With r²SCAN+rVV10, we obtain for monoclinic La4AsTeSe2 in P2/m a wavelength of the reflectance dip of 660 nm and a minimum reflectance of the dip of 10 %.

Calculations on cubic SrEuAuBi in F-43m with r²SCAN+rVV10 yield a volume per atom of 29.9 Å³ per atom.

Calculations on monoclinic Y6SnSe2S3 in C2/m with r2SCAN yield an Y-4d N(E_F) per eV per Y atom of 0.49, a Sn-5s N(E_F) per eV per Sn atom of 0.002, a Sn-5p N(E_F) per eV per Sn atom of 0.24, a Se-4p N(E_F) per eV per Se atom of 0.060 and a S-3p N(E_F) per eV per S atom of 0.046.

With r²SCAN+U, we obtain for trigonal TlSrUCl6 in P-31c a shortest U–Cl bond length of 2.78 Å, a shortest Sr–Cl bond length of 2.90 Å and a shortest Tl–Cl bond length of 3.24 Å.

Calculations on Ag2InF6 in P21/c with HSE06 yield a largest absolute integrated magnetization in any Ag atomic sphere of 0.34 μB.

Calculations on monoclinic SrP4 in P21/c with r²SCAN + SOC yield a spin-orbit-induced spin splitting in the valence band of 0.00 meV, a spin-splitting parameter α of the valence band of 0.00 eV Å, a conduction band spin-splitting energy of 0.00 meV and a CB spin-splitting coefficient α of 0.00 eV Å.

With r2SCAN, we obtain for double perovskite Ba2YbRuO6 an incompressibility of 151 GPa.

With r²SCAN+U, we obtain for monoclinic MnPd2F8 in C2/c a computed min. direct gap of 0.76 eV.